{"compound": "Zr5Sn3P", "space_group": "P63/mcm, No. 193", "method": "r2SCAN", "rigidity modulus [GPa]": 77, "Young's modulus E [GPa]": 189}
{"compound": "Zr2AsTe2", "space_group": "R-3m, No. 166", "method": "r2SCAN+D4", "cell volume per atom [Å³/atom]": 26}